DFT results

| Formula | Symmetry | System | Theory | Remark | Result |
|---|---|---|---|---|---|
| rhombohedral AgBaCdPd | R3m | on the lattice of BaPdAgIn | DFT-r2SCAN | - | basal-plane ρ_e-ph at 300 K 14.52 μΩ-cm; phonon-induced electrical resistivity in the c direction at 300 K 53.52 μΩ-cm; electron-phonon coupling constant λ 0.338; average distance an electron travels between collisions at 300 K 10.07 nm |
| monoclinic PbSi5 | C2/m | -1.2% biaxial strain in the (001) plane | DFT-r2SCAN | without LO-TO splitting | maximum zone-center phonon frequency (no LO-TO splitting) 505 1/cm |